PBEsol predicts that BaCF [C2/m] (+3% shear strain between [100] and [010]) has a conduction-band effective mass of 0.90 mₑ.

SevenNet-0 (machine-learned potential) predicts that NiGe4 [P3121, no. 152] (-1% biaxial strain parallel to (0001)) has a strain energy E_s of 0.719 meV per atom and an average in-plane stress (tensile positive) of -0.690 GPa.

PET-MAD-S 1.6 (machine-learned potential) predicts that Sc4C2SbAs [P-6m2, no. 187] has an elastic constant C44 of 72.17 GPa, a ν_H of 0.254, a polycrystalline longitudinal sound velocity of 5.898 km s⁻¹, a shear sound speed (polycrystalline) of 3.389 km s⁻¹ and an elastic-constant Debye temperature T_D of 434.4 K.

MS-PBEl predicts that Ta2VRu3 [P63/mmc] has a DOS within ~0.4 eV of E_F of 1.028 states/eV per atom.